Simulation summary

At the MS-PBEl level, Bi substituting for Si (4-fold site) in SnSi3CGe3 (Amm2) (1 in 12) shows a N(E) within ~0.4 eV of E_F of 0.267 states/eV per atom.

At the r²SCAN level, Y_Gd in GdCoC (gadolinium cobalt carbide) (P42/mmc) (12.5% Y-doped) shows a N(E) within ~0.4 eV of E_F of 0.477 states/eV per atom, a spin polarization near E_F of -26.33 %, a total spin magnetic moment of the cell of 57.56 Bohr magnetons and a max. atomic spin moment m_s of 6.960 Bohr magnetons.

According to HISS, V_Rh⁰ in La-Rh-Au compound La2Rh3Au (R-3m) (supercell of 24 atoms) has a N(E) within ~0.4 eV of E_F of 0.499 states/eV per atom.

At the PBEsol level, Fe3LaCaSrO9 (P3m1) shows a N(E) within ~0.4 eV of E_F of 0.327 states/eV per atom, a spin polarization near E_F of -52.37 % and a max. atomic spin moment m_s of 2.664 Bohr magnetons.

At the LDA level, Pt_Cu in Ti-Cu-Al compound TiCu2Al (Fm-3m) (substitution level 1/16) shows a N(E) within ~0.4 eV of E_F of 0.446 states/eV per atom.

According to HSE06, Ta4CoSi (tantalum cobalt silicide) (I422) has a N(E) within ~0.4 eV of E_F of 0.652 states/eV per atom.

According to TASK, Cr3Ge (Pm-3n) has a N(E) within ~0.4 eV of E_F of 0.701 states/eV per atom.

According to HSE06, V_Pd⁰ (next to 2 Co, 6 Ni and 4 Pd) in Co-Pd-Ni compound Co2Pd3Ni3 (Cm) (supercell of 24 atoms) has a N(E) within ~0.4 eV of E_F of 0.299 states/eV per atom, a spin polarization near E_F of -26.69 %, a total spin magnetic moment of the cell of 23.88 Bohr magnetons and a max. atomic spin moment m_s of 2.246 Bohr magnetons.

At the LDA level, N_C (site 4 of 8) in Nb3Si5C8 (P3m1) (12.5% N-doped) shows a N(E) within ~0.4 eV of E_F of 0.420 states/eV per atom.

According to r²SCAN, a neutral Sc vacancy (next to 4 Ga and 4 Zn) in Sc3Zn2Ga (P4/mmm) (24-atom cell) has a N(E) within ~0.4 eV of E_F of 0.701 states/eV per atom.

According to PBEsol, He_i⁰ in Mn-Fe-Ga compound MnFe6Ga (P-6m2) (supercell of 24 atoms) (remark: doubtful) has a N(E) within ~0.4 eV of E_F of 1.006 states/eV per atom, a spin polarization near E_F of 0.56 %, a total spin magnetic moment of the cell of 18.86 Bohr magnetons and a max. atomic spin moment m_s of 2.502 Bohr magnetons.

According to PBEsol, V_Os⁰ (6-fold site) in Sc4Os7Ge6 (scandium osmium germanide) (Im-3m) (supercell of 34 atoms) has a N(E) within ~0.4 eV of E_F of 0.677 states/eV per atom.

According to PBEsol+SOC, MgFeO2 (magnesium iron oxide) (P4/mmm) has a N(E) within ~0.4 eV of E_F of 0.581 states/eV per atom, a max. atomic spin moment m_s of 3.569 Bohr magnetons and a largest magnitude of the atomic orbital moment μ_L of 0.078 Bohr magnetons.

According to HSE06, V_Cd⁰ in Cd-Sn-Bi compound CdSnBi2 (I-42d) (supercell of 32 atoms) (remark: doubtful) has a N(E) within ~0.4 eV of E_F of 0.319 states/eV per atom.

At the vdW-DF-cx level, the Mg-Pd compound Mg5Pd (P4/mmm) shows a N(E) within ~0.4 eV of E_F of 0.364 states/eV per atom.

According to PBEsol, Ti_Zr (7-fold site) in Zr5Te4 (zirconium telluride) (I4/m) (substitution level 1/15) has a N(E) within ~0.4 eV of E_F of 0.665 states/eV per atom.

At the r²SCAN level, Yb_Zn⁰ (site 2 of 3) in Yb-Zn compound YbZn11 (I41/amd) (supercell of 24 atoms) (remark: doubtful) shows a N(E) within ~0.4 eV of E_F of 1.279 states/eV per atom.

At the r2SCAN+SOC level, Zr_Hf (13-fold site) in Pd4Hf3Ge2Si2 (C2/m) (substitution level 1/9) shows a N(E) within ~0.4 eV of E_F of 0.302 states/eV per atom.

At the OFR2 level, Cd_Ga in Ba-Pd-Ga compound BaPd3Ga2 (P6/mmm) (substitution level 1/12) shows a N(E) within ~0.4 eV of E_F of 0.321 states/eV per atom.

According to r²SCAN, the Sc-Ir-Ni compound Sc4IrNi2 (R-3m) has a N(E) within ~0.4 eV of E_F of 0.533 states/eV per atom.

According to mBEEF, Au substituting for Ag (site 3 of 7) in Ag7Al3 (Pm) (1 in 28) (remark: doubtful) has a N(E) within ~0.4 eV of E_F of 0.241 states/eV per atom.

According to HSE06, a neutral S-on-Se antisite in Y8PtSe3S4 (R-3m) (32-atom cell) has a N(E) within ~0.4 eV of E_F of 0.384 states/eV per atom.

According to optB88-vdW, V_Zr⁰ in Zr-Rh-Ni-In compound ZrRhNiIn (F-43m) (supercell of 32 atoms) has a N(E) within ~0.4 eV of E_F of 0.781 states/eV per atom.

According to rev-vdW-DF2, Ni_Cu (8-fold site) in Ag-Cu compound Ag5Cu4 (I4/mmm) (25% Ni-doped) has a N(E) within ~0.4 eV of E_F of 0.415 states/eV per atom.

According to r2SCAN+SOC, V_Zn⁰ in W-Pt-Zn compound WPt6Zn (P4/mmm) (supercell of 32 atoms) has a N(E) within ~0.4 eV of E_F of 0.577 states/eV per atom.

At the HSE06 level, Ag2InSnTe4 (silver indium tin telluride) (I-42m) shows a N(E) within ~0.4 eV of E_F of 0.247 states/eV per atom.

According to PBEsol, HfTiGe (hafnium titanium germanide) (P31m) has a N(E) within ~0.4 eV of E_F of 0.647 states/eV per atom.

At the PBEsol level, Vac_V⁰ (next to 8 Pd and 4 V) in V-Pd compound V3Pd5 (Cmmm) (supercell of 32 atoms) shows a N(E) within ~0.4 eV of E_F of 1.165 states/eV per atom, a total spin magnetic moment of the cell of 0.000 Bohr magnetons and a max. atomic spin moment m_s of 0.000 Bohr magnetons.

At the HSE06 level, Cd_In in La-In-Sn compound LaIn2Sn (P4/mmm) (substitution level 1/16) shows a N(E) within ~0.4 eV of E_F of 0.423 states/eV per atom.

According to vdW-DF2, V substituting for Cr (site 2 of 2) in Cr2AlC (R3m) (1 in 14) has a N(E) within ~0.4 eV of E_F of 0.845 states/eV per atom.

According to r²SCAN, Y10In3Sn3 (P-62m) has a N(E) within ~0.4 eV of E_F of 0.719 states/eV per atom.

At the mBEEF level, Sr_Ba in Ba-Pt-In compound BaPt4In (F-43m) (substitution level 1/4) shows a N(E) within ~0.4 eV of E_F of 0.363 states/eV per atom.